With HSE06, we obtain for a regular Si-Si bond with added H near the interface of SiO2 on Si(001) (model 3) (1.6 Å into the Si from interface 1) (remark: one site in one model; the passivant doesn't stay bonded at the defect; the defect moves or rebonds away from this site; this method missed its lab check) a +1/0 trap level above the silicon valence band edge of 0.34 eV and a 0/-1 trap level above the silicon valence band edge of 1.02 eV.